Formula; System; Theory; Remark; ΔE_ads for the molecularly adsorbed state (negative = stable) [eV]
bare TiN(100); "Mo(CO)6 adsorbed on a full inhibitor layer of diethyl sulfide (bound by Et2S → C2H5S* + C2H5*; 2.2 per nm²), less one molecule per cell,, 1.78 nm² cell"; r²SCAN+rVV10; "not checked against measurements; the inhibitors move aside, over an unknown barrier"; -1.23
(110) face of tungsten with a half monolayer of atomic oxygen adsorbed in threefold hollow positions (2×1 periodicity); "MoO2Cl2 adsorbed on a full inhibitor layer of aniline (bound by aniline → C6H6N* + ½ H2; 3.5 per nm²), surface cell area 1.70 nm²"; optB88-vdW//r²SCAN+rVV10; not checked against measurements; -0.46
amorphous HfO2 with 6.7 OH per nm²; "GaCl3 adsorbed on a full inhibitor layer of (dimethylamino)trimethylsilane (bound by SiMe3(NMe2) + H* → SiC3H9* + C2H7N; 2.5 per nm²), 1.19 nm² cell"; HSE06-D3(BJ)//r²SCAN+rVV10; "not checked against measurements; one patch of a glass that a learned potential made"; -2.07
amorphous SiO2 film surface with an areal OH density of 4.1/nm²; "hydridodimethylaluminium adsorbed on a full inhibitor layer of (dimethylamino)trimethylsilane (bound by SiMe3(NMe2) + H* → SiC3H9* + C2H7N; 2.8 per nm²), surface cell area 1.45 nm²"; optB88-vdW//r²SCAN+rVV10; "not checked against measurements; one patch of a glass that a learned potential made; the slab has a lower form"; -0.79
bare Ru(0001) slab; "tetrakis(dimethylamido)hafnium adsorbed on a full inhibitor layer of diethyl disulfide (bound by Et2S2 → 2 C2H5S*; 2.5 per nm²), less one molecule per cell,, surface cell area 1.57 nm²"; rev-vdW-DF2//r²SCAN+rVV10; not checked against measurements; -0.86